Simulation summary

TaNbMo2C3 (#160)
functional: DFT-PBEsol
room-temperature resistivity: 47 μΩ-cm